Simulation summary

| Compound | Symmetry | Functional | Formation energy [eV per atom] |
|---|---|---|---|
| ordered Mg$_{0.25}$Zn$_{0.75}$Se$_{0.25}$Te$_{0.75}$ | R3m | DFT-PBEsol | -0.59 |
| Ag$_2$MgSiS$_2$Se$_2$ | C2 | DFT-PBEsol | -0.56 |